First-principles data

With PET-MAD-S 1.6 (machine-learned potential), we obtain for monoclinic Cd2As3P (No. 5) a transverse speed of sound in a polycrystal of 2.020 km/s and an elastic Debye temperature of 229.7 K.